Simulation summary

w-AlN, V_N–Ca_Al pair, charge +1, spin 1/2, about Cs symmetry, nucleus: N with 4 Al at 1.85 to 1.93 Å, 1.85 Å from the atom with the most spin, mean of 2 alike; r²SCAN on HSE06 geometries; quadrupole coupling eQVzz/h of ¹⁴N: 0.59 MHz; net spin on the atom (in its Voronoi cell): 0.021 electrons